Calculated properties

CCSD(T)//ωB97X-D3(BJ) gives the exchange reaction MoH2Cl2(g) + BH3(g) → MoH3Cl(g) + BH2Cl(g) (remark: not checked against measurements; the saddle lies below the separated products; its basis overbinds saddles with such heavy atoms, so the barrier is probably too low) a ΔH‡(298 K) relative to separated reactants on the triplet surface of -39.6 kJ/mol.
RPBE//rev-vdW-DF2 gives CH3CH(CH3)OH(ads) on Ru(0001) at a preadsorbed DMBD coverage of 1.3 nm⁻² (1.59 nm² cell, dmbd: 2,3-dimethylbutadiene) (remark: the same calculation in rev-vdW-DF2 missed its lab check on clean surfaces) an adsorption energy ΔE_ads (exothermic negative) of 0.13 eV.
DFT-r2SCAN predicts that a Ga atom (bonded to 5 O; 2.83 Å from the defect) at an O vacancy holding one H (charge -1; as H on metal; the missing O was bonded to 1 In, 1 Ga and 1 Zn; nearest metals Zn at 2.2 Å, Ga at 2.2 Å, In at 2.5 Å, Ga at 2.8 Å and Zn at 3.1 Å) in amorphous 1:4:1 indium-gallium-zinc oxide (remark: such values missed their lab check; a learned potential made the glass; it may ionize in a larger cell; metals trap two of the electrons, and in HSE06 such forms are almost never as stable as charge +1) has a C_Q (e²qQ/h) of ⁷¹Ga of -13.4 MHz and an asymmetry parameter η of the electric field gradient tensor of 0.56.
PBEsol on HSE06 geometries predicts that a pair made of a N dopant on an O site and a Mg dopant on a Zr site in monoclinic zirconium dioxide (charge +2, spin 1/2, on the O site with 3 Zr at a mean 2.09 Å, about C1 symmetry, nucleus: Zr with 7 O at 2.05 to 2.29 Å, 3.09 Å from the atom with the most spin) has a CQ(⁹¹Zr) of 16.3 MHz and a net spin within the atom's Voronoi cell of 0.015 electrons.
r2SCAN + transition-state theory predicts that interstitial H in amorphous InGaZnO4 (cooling rate of 3 × 10¹² K/s) (structure 6, 168 atoms per cell) (remark: a learned potential made the glass; not checked against measurements) has a ratio of proton to deuteron diffusivity at 100 °C of 1.8, a ratio of proton to deuteron diffusivity at 200 °C of 1.5, a ratio of proton to deuteron diffusivity at 300 °C of 1.4 and a ratio of proton to deuteron diffusivity at 400 °C of 1.3.
PW6B95-D3(BJ)//ωB97X-D3(BJ) gives the gas-phase protolysis BF2CH3 + HF → BF3 + CH4 a ΔHr(T = 298 K) of -128.8 kJ/mol.
PBEsol ΔSCF on r2SCAN+rVV10 geometries predicts that a surface F atom (bonded to Al; 0.1 Å below the adsorbate-free surface's top heavy atom; one of 2 alike) beside intact adsorbed CO on AlN(0001) with a 3:4 ratio of adsorbed F to top-layer Al (adsorption density 1.00 nm⁻²) (remark: its lab check passed, but had no case like this; the slab has an unscreened polarization field; the slab's own field lowers the top's lines by roughly 0.55 eV against the substrate's; a bond of the surface opens) has an EB(F 1s) (adsorbate-free surface E_vac = 0, calibrated to one experimental line) of 690.50 eV.
DD-r2SCAN predicts that a pair made of the H interstitial and a N dopant on an O site in ZnO (zinc(II) oxide) (M_tot = 1 μ_B at q = +1, M_tot = 0 μ_B at q = 0, metastable state at q = +1) (remark: one vibration describes it poorly; such values missed their lab check) has an effective mode energy in charge state +1, one-dimensional +1/0 configuration coordinate of 32 meV, a SHR in charge state 0, from the geometry of charge state +1 of 35, an effective mode energy in charge state 0, one-dimensional +1/0 configuration coordinate of 36 meV and an emission bandwidth at 0 K for electron capture by a center of charge +1 of 0.34 eV.